Rb2CN2 in C2/m / r2SCAN / r2SCAN product of volumetric thermal expansion coefficient and isothermal bulk modulus at 300 K: 2.27 MPa/K